{"compound": "CuTaMoO₆", "space_group": "P2₁2₁2, No. 18", "system": "no spin", "method": "r²SCAN", "density [g/cm³]": 6.76, "cohesive energy [eV/atom]": 5.99}
{"compound": "Ba2Te7O16", "space_group": "P1", "method": "r²SCAN", "density [g/cm³]": 5.17, "energy above competing phases [meV/atom]": 71, "cohesive energy [eV/atom]": 4.05}